Computed values

Within LDA on r2SCAN+rVV10 geometries, a Pbcn Hf0.5Zr0.5O2 (101) slab in vacuum (8 cation layers) (indices defined for lattice constants 4.9, 5.7, 5.2 Å, hafnium and zirconium occupying alternate planes, nothing adsorbed) (remark: not checked against measurements; it may have no barrier to the lower form; only metastable) is found to have a surface energy γ (mean of both faces) of 1.66 J/m^2, a relative energy ΔE referenced to monoclinic P21/c bulk of 723.3 meV per cation and an absolute value of the vacuum-level discontinuity across the film of 0.85 eV.
a free-standing (011) film of 8 cation layers cut from polar orthorhombic (Pca21) ZrO2 (polar axis c, 1×2 cell, with 1 × (O²⁻ added on the positive face and O²⁻ taken off on the negative face) per 76 Å² cell) was studied in PBEsol on r2SCAN+rVV10 geometries (remark: not checked against measurements), where its surface energy γ (mean of both faces) equals 1.46 J/m^2, its relative energy ΔE referenced to monoclinic P21/c bulk equals 481.7 meV per cation, its polymorph energy of the bulk from which the slab was cut, measured from the monoclinic (P21/c) bulk equals 52.3 meV per cation and its vacuum-level shift on going from the negatively to the positively polarised face equals -0.21 eV.
Within LDA on r2SCAN+rVV10 geometries, a Pca2_1 HfO2 (111) slab in vacuum (8 cation layers) (polarization along c, per 45 Å² cell: 4 H2O on each side, 1 H⁺ removed from the positive side and added to the negative side) (remark: not checked against measurements) is found to have a surface energy γ (mean of both faces, relative to the crystal and free H2O at 0 K) of -0.75 J/m^2, an E_rel w.r.t. monoclinic P21/c bulk and H2O(g) at 0 K of -82.1 meV per cation, a polymorph energy of the bulk from which the slab was cut, measured from the monoclinic (P21/c) bulk of 48.6 meV per cation and a H2O adsorption energy per cell relative to the bare film (negative = favorable) of -14.196 eV.